DFT results

bismuth selenide, 2D form, +1% in-plane biaxial strain by hybrid DFT (HSE06) => EA 5.16 eV
ilmenite-type zinc metastannate (R-3) by SevenNet-l3i5+D3(BJ) (machine-learned potential) => formation energy from the elements -1.59 eV per atom
(11-20) ordered Sr0.5Ca0.5S0.5Te0.5 surface (R3m), slab thickness = 8.8 Å by PBE0@PBE => EA 1.80 eV
strontium telluride, (110)-oriented slab, about 9 Å thick, with zinc in place of the outermost strontium by hybrid DFT (HSE06) => calculated energy gap 0.75 eV
RuFeS4 (P2/m), neutral Fe-on-Ru antisite defect, +1.5% biaxial strain in the (010) plane of the ordered structure, 24-atom supercell, referenced to the pure elements by DFT-PBEsol => formation enthalpy -0.01 eV
Si6C3SnGe2 (Cm) by r2SCAN+SOC => density of states within about 0.4 eV of the Fermi energy 0.059 states/eV per atom
CdZn5O6 (R3), neutral Zn-site vacancy (site 1 of 3), 24-atom cell, chemical potentials of the pure elements by DFT-PBE (remark: doubtful: it includes the strain energy of another functional's geometry) => formation enthalpy 5.26 eV
ordered Cd0.5Zn0.5O (P-4m2) by B3LYP => calculated energy gap 1.80 eV
ordered GeSe0.5Te0.5 (P2_1/m) by r2SCAN+rVV10 (remark: doubtful: the gap is so narrow that the bands may be inverted) => me* 0.19 m_0
Be5ZnO6 (Cm) by PBE0+D4 => calculated widest band gap in the vicinity of the Fermi level 7.360 eV, calculated energy separation between the highest filled and lowest empty states 7.360 eV
CoNi3Si4 (Pm), neutral Si-on-Ni antisite defect (site 3 of 3), 32-atom cell, chemical potentials of the pure elements by PET-OMat-S (machine-learned potential) => formation enthalpy 2.24 eV
(1 1 1) δ-titanium hydride surface, slab thickness = 7.7 Å by DFT-PBEsol => density of states within about 0.2 eV of the Fermi energy 0.769 states/eV per atom
(0 0 1) rock-salt scandium nitride surface (Fm-3m), slab thickness = 15.8 Å by DFT (LDA) => work function Φ 3.82 eV
(10-10) ordered CuIn0.5Al0.5O2 surface (P-3m1), slab thickness = 8.0 Å by r2SCAN+rVV10 => EA 4.24 eV
ordered MoSe1.5Te0.5 (P3m1), Sb on the Te site, 1/4 substitution by DFT (LDA) (remark: doubtful) => total spin moment per cell 0.007 μB, largest local spin magnetic moment μ_spin 0.001 μB
LaNi2SiGe (I4mm) by SevenNet-0 (machine-learned potential) => elastic stiffness constant C44 38.96 GPa, VRH Poisson's ratio 0.356, longitudinal acoustic velocity (polycrystalline average) 4.786 km s⁻¹, transverse elastic wave velocity in the polycrystal 2.264 km s⁻¹, ΘD (elastic) 295.6 K
TiV3O8 (P2/m) by DFT (r2SCAN) (remark: doubtful: it includes the strain energy of another functional's geometry) => formation energy from the elements -2.79 eV per atom
(10-10) tungsten mononitride surface (P6_3mc), slab thickness = 7.5 Å by WC => work function Φ 4.51 eV; vs measured: WN (phase not stated): work function = 5 eV
PbGeS3, 2D form by DFT-PBEsol => unit cell dimension a 6.827 Å, lattice parameter b 10.31 Å, out-of-plane distance between the outermost atoms 7.252 Å
MnPd (P4/mmm), neutral Pd-site vacancy, supercell of 32 atoms by DFT-PBEsol => avg. 1NN radial relaxation around the defect (+ outward, − inward) -0.039 Å, displacement d_max of the most displaced host atom 0.046 Å
Mn5O8 (C2/m), W on the Mn site (site 1 of 3), 1/10 substitution by DFT-PBE => unit cell dimension a 9.888 Å, lattice parameter b 5.747 Å, cell parameter along the c axis 5.348 Å, average bond length at the dopant site (5 nearest neighbors) 1.896 Å, volume change per atom 11.40 %
NbPbS2 (P63/mmc) by DFT (r2SCAN) => unit cell dimension a 3.379 Å, cell parameter along the c axis 17.84 Å
TaNi3 (Pmmn), (100) surface, 4.2 Å film by SevenNet-0 (machine-learned potential) => specific surface energy 1.77 J m⁻²
NbWSe4 (Cm), 2D form, 2-layer by r2SCAN+D3(BJ) => calculated energy gap 0.00 eV
TiMoC (P3m1) by SevenNet-0 (machine-learned potential) (remark: without LO-TO splitting) => highest phonon wavenumber at q = 0 (without LO–TO splitting) 580 1/cm
(11-20) TaMoC2 surface (P-6m2), slab thickness = 8.9 Å by DFT (r2SCAN) => mean nearest-neighbor separation 2.118 Å, slab thickness between the outermost nuclei 7.292 Å, closest atom–atom distance 1.992 Å
GeSiN2O (P21), (001) surface, 19.3 Å film by HSE06@PBE => calculated energy gap 4.26 eV
Rb2Cs2PCl (R-3m), S on the Cl site, 1/4 substitution by hybrid DFT (HSE06) => total spin moment per cell 1 μB, largest local spin magnetic moment μ_spin 0.135 μB
PtGeSe (Pca21) by HSE06@PBE => calculated energy gap 0.86 eV
(11-20) ordered Ga0.2Al0.8P0.4Sb0.6 surface (R3m), slab thickness = 6.2 Å by DFT-PBEsol => calculated energy gap 0.00 eV
Ti4VCN4 (R3m) by DFT (r2SCAN) (remark: doubtful: it includes the strain energy of another functional's geometry) => formation energy from the elements -1.64 eV per atom
Zr2O2STe (P2_1) by B3LYP => calculated energy gap 2.83 eV